[r2SCAN+rVV10] amorphous HfO₂ with 6.7 OH per 100 Å² of surface, reaction Hf(NMe2)4 → HfC8H24N4(H)* (in which the surface's O-H bond parts, with what it took from the surface in brackets; Hf(NMe2)4 = tetrakis(dimethylamido)hafnium) at a full inhibitor layer of (dimethylamino)dimethyl(3,3,3-trifluoropropyl)silane (bound by SiMe2(C2H4CF3)(NMe2) + H* → SiC5H10F3* + C2H7N; 1.7 per nm²), 1.19 nm² periodic slab model (remark: one patch of a glass that a learned potential made): N–H distance between the reacting atoms in the transition state = 1.28 Å, O–H distance between the reacting atoms in the transition state = 1.27 Å